Calculated properties

Formula & Symmetry & System & Functional & Ionization potential [eV] \\
\hline
ordered Ga$_{0.5}$Al$_{0.5}$P(11$\bar{2}$0) slab & R3m & thickness t = 9.6 Å & PW91 & 5.58 \\